Computed values

| Compound | Space group | Theory | Result |
|---|---|---|---|
| Sr2IrPtAl4 | Amm2 | r²SCAN | elastic tensor component C44 23.9 GPa; elastic tensor component C55 30.2 GPa; elastic tensor component C66 69.1 GPa |
| Sc6IrCu2 | Immm | r²SCAN | volume-specific absorption cross-section σ_abs/V of a small sphere in H₂O (400–700 nm) 19 μm²/μm³; volume-specific absorption cross-section σ_abs/V of a small sphere in H₂O (700–1350 nm) 5.2 μm²/μm³ |
| La3RuCu | C2/m | r²SCAN | free-carrier plasma frequency 2.27 eV; rms Fermi velocity ⟨v_F²⟩^(1/2) 2.87 ×10⁵ m/s; ρλ 29.8 ×10⁻¹⁶ Ω m²; smallest principal plasma frequency 2.05 eV; max. plasma freq. 2.50 eV; resistivity–mean free path product along the best axis 24.4 ×10⁻¹⁶ Ω m² |
| hexagonal FrEuO2 | P63/mmc, hexagonal | r²SCAN | mean atomic volume 20.1 Å^3/atom |